DFT results

With LDA, we obtain for ScGe$_2$SbTe$_5$ (P3m1, trigonal) (remark: doubtful: it includes the strain energy of another functional's geometry) a ΔH$_f$ of -0.39 eV per atom. With PBE+D3(BJ), we obtain for $\mathrm{As_{S}}$ in Nb$_2$SSe$_3$ (P3m1, trigonal) (1 in every 4 substituted) a D(E) averaged from about 0.4 eV below to about 0.4 eV above E$_F$ of 0.659 states/eV per atom. Calculations on the (0001) facet of MoGaSi (molybdenum gallium silicide) (P3$_2$12, trigonal) (d$_{slab}$ = 13.2 Å) with PET-OMAD-S (machine-learned potential) yield a surface energy per unit area of 2.17 J/m². Calculations on the (11-20) surface of Cs2O (R-3m) (6.4 Å film) with r2SCAN (remark: doubtful: it includes the strain energy of another functional's geometry) yield a surface energy per unit area of 0.22 J/m². Calculations on Cu$_2$Ga$_2$SeS$_3$ (I4/mmm, tetragonal) with PBE yield a D(E) averaged from about 0.4 eV below to about 0.4 eV above E$_F$ of 0.377 states/eV per atom. Calculations on $\mathrm{v_{Mg}}^{0}$ (next to 3 In and 9 Mg) in Mg$_5$In intermetallic (P-62m, hexagonal) (periodic cell with 36 atoms) with PBE yield a mean outward relaxation of the nearest neighbours around the defect of -0.035 Å and a greatest distance moved by any host atom of 0.080 Å. Calculations on FeCu intermetallic (P4/mmm, tetragonal) with PBEsol yield a lowest optical-branch frequency at the BZ center (negative for an imaginary mode) of 191.2 cm-1. With PBEsol, we obtain for GeSiO$_4$(001) (P2$_1$, monoclinic) (d$_{slab}$ = 21.1 Å) a surface energy per unit area of 1.58 J/m². With PBE, we obtain for a neutral O vacancy (next to 2 Ti) in Pb2TiSnO6 (Amm2) (30-atom cell) a calculated largest energy gap near the Fermi level of 1.245 eV and a calculated energy gap between occupied and unoccupied states of 0.463 eV. With PBE+D3(BJ), we obtain for a neutral P interstitial in GaAl2PAs2 (Pm) (24-atom cell, from the pure elements) (remark: doubtful: it includes the strain energy of another functional's geometry) an E$_{form}$ of 2.79 eV. Calculations on a (010) surface slab of AlBN$_2$ (slab thickness of about 10 Å, surface indexed in the ordered cell) with HSE06 yield a calculated band gap of 3.22 eV. Calculations on $\mathrm{v_{As}}^{0}$ (next to 3 Al and 1 Ga) in GaAl$_3$PAs$_3$ (Pm, monoclinic) (periodic cell with 32 atoms) with PBEsol+D3(BJ) (remark: doubtful) yield a net μ$_{spin}$ per cell of 0.231 μ_B and a highest spin moment of any atom of 0.026 μ_B. Calculations on a (010) surface slab of Y$_3$Sc$_2$InN$_6$ (yttrium scandium indium nitride) (t$_{film}$ ≈ 7 Å, surface ∥ parent {110}_tet) with HSE06 yield a calculated band gap of 1.86 eV. Calculations on Ta$_2$Nb$_2$CN$_3$ (Cmm2, orthorhombic) with PET-OMAD-S (machine-learned potential) yield a Voigt–Reuss–Hill shear modulus of 189.0 GPa, a Hill Young's modulus E$_H$ of 468.0 GPa, a largest normal-mode wavenumber at the simulation cell's Brillouin-zone center of 633.0 cm-1 and an energy relative to the composition-weighted average of TaNbN$_2$ and TaNbC$_2$ in their Pmm2 forms of -46.43 meV per atom. Calculations on ZnCdBi4O12 (Pm) with MACE-MPA-0+D3(BJ) (machine-learned potential) yield a Voigt–Reuss–Hill shear modulus of 39.03 GPa, a Hill Young's modulus E$_H$ of 102.1 GPa, a largest normal-mode wavenumber at the simulation cell's Brillouin-zone center of 662.4 cm-1, an energy relative to the composition-weighted average of ZnBi$_2$O$_6$ and CdBi$_2$O$_6$ in their Pmn21 forms of 4.425 meV per atom, a polycrystalline Poisson's ratio ν (Hill average) of 0.308 and an aggregate compressional wave velocity V$_P$ of 4.227 km/s. With RPBE, we obtain for SnGe5Si2 (Cm) a D(E) averaged from about 0.4 eV below to about 0.4 eV above E$_F$ of 0.034 states/eV per atom. With PBE, we obtain for $\mathrm{As_{C}}$ (site 2 of 3) in Si$_4$C$_3$Ge (Cm, monoclinic) (16.7% As substitution) a cell length a of 12.90 Å, a lattice constant b of 3.242 Å, a cell parameter along the c axis of 6.070 Å, an average nearest-neighbor distance at the 4-coordinate dopant site of 2.411 Å and a relative change in volume per atom of 8.652 %. Calculations on the (100) facet of IrO$_2$ (iridium oxide) (P4$_2$/mnm, tetragonal) (d$_{slab}$ = 11.4 Å) with PBE yield a work function φ of 6.09 eV. Calculations on Na3Pb2 (Cmmm) with LDA yield a cell length a of 5.300 Å, a lattice constant b of 15.19 Å, a cell parameter along the c axis of 3.547 Å, a mass per unit volume of 5.622 g/cm3, an average nearest-neighbour interatomic distance of 3.253 Å and a smallest interatomic separation of 3.239 Å. With PET-OMat-S (machine-learned potential), we obtain for a neutral P vacancy (site 2 of 2) in Al4P3As (P-4m2) (under +1.5% of biaxial strain in the (001) plane, 32-atom cell, from the pure elements) an E$_{form}$ of 3.88 eV. With GFN1-xTB (tight binding), we obtain for Al$_2$PAs (P-4m2, tetragonal) an average volume per atom of 21.4 A^3/atom. With PBEsol, we obtain for CsReN2F2 (C2/c) (remark: doubtful) a m$_h$* (harmonic average over directions) of 0.670 mₑ. Calculations on the (11-20) facet of InAl$_3$N$_4$ (indium aluminum nitride) (P3m1, trigonal) (d$_{slab}$ = 8.0 Å) with r2SCAN yield an ionization energy of 5.43 eV. Calculations on $\mathrm{Bi_{S}}$ in TaWSSe$_3$ (P3m1, trigonal) (1 in every 4 substituted) with vdW-DF2 yield a D(E) averaged from about 0.4 eV below to about 0.4 eV above E$_F$ of 0.402 states/eV per atom. With PBE, we obtain for Ga$_3$AsSb$_2$ (P3m1, trigonal) (remark: doubtful) a D(E) averaged from about 0.2 eV below to about 0.2 eV above E$_F$ of 0.030 states/eV per atom. With PBEsol, we obtain for a neutral Zr vacancy in Hf3Zr2N5 (C2/m) (30-atom cell) (remark: doubtful: it relaxed to a cell whose proportions differ from the given one's by over 8%) a D(E) averaged from about 0.4 eV below to about 0.4 eV above E$_F$ of 0.258 states/eV per atom. Calculations on the (001) surface of MnAu2 (I4/mmm) (4.3 Å film) with PBE yield a magnetic moment per atom of 1.49 μB per atom. With WC, we obtain for the (11-20) surface of Ga2AlAs3 (P3m1) (6.0 Å film) (remark: doubtful: it includes the strain energy of another functional's geometry) a surface energy per unit area of 0.80 J/m². With PBEsol, we obtain for SnSiO$_4$(010) (Cmmm, orthorhombic) (d$_{slab}$ = 13.0 Å) an ionization energy of 7.35 eV. Calculations on monoclinic HfO$_2$(001) (d$_{slab}$ = 5.2 Å) with PBEsol (remark: doubtful: the cells may differ in a second way, such as a distortion that only some of them made, so their differences needn't come from the stated change) yield an average nearest-neighbour interatomic distance of 1.978 Å and a smallest interatomic separation of 1.967 Å. Calculations on the (001) facet of FeMoSi$_2$ (iron molybdenum silicide) (P2$_1$, monoclinic) (d$_{slab}$ = 9.4 Å) with r2SCAN yield a magnetic moment per atom of 0.63 μB per atom. Calculations on the (110) surface of zircon-type YAsO4 (I41/amd) (5.0 Å film) with MS2 yield an electron affinity of 3.71 eV.